Computed values

Calculations on Fe7Co in Pmmm with HSE06 yield a calculated VBM–CBM gap of 0.00 eV.